Calculated properties

compound  theory  remark  result
breakdown of CH3C(CH)O already adsorbed on ruthenium (0001) into CH3CO* and CH*  harmonic transition-state theory on optB88-vdW//rev-vdW-DF2  the same calculation in rev-vdW-DF2 missed its lab check on barriers  log10 of the forward rate constant in s⁻¹ (200 °C) 7.4; log10 of the forward rate constant in s⁻¹ (300 °C) 8.2; log10 of the forward rate constant in s⁻¹ (400 °C) 8.8; log10 of the backward rate constant in s⁻¹ (300 °C, per site at unit coverages) 5.3
the reaction Mo(CH3C(CH2)(CH3)N)((CH3)3CN)Cl2* → Mo((CH3)3CN)Cl2* + CH3C(CH2)(CH3)N* on Mo(110)  harmonic transition-state theory on rev-vdW-DF2  this method missed its lab check on barriers; the barrier may be far too high, as the path may not begin at the reactant's lowest pose; further bonds break past the saddle  log10 of the forward rate constant in s⁻¹ (200 °C) 5.7; log10 of the forward rate constant in s⁻¹ (300 °C) 7.0; log10 of the forward rate constant in s⁻¹ (400 °C) 7.8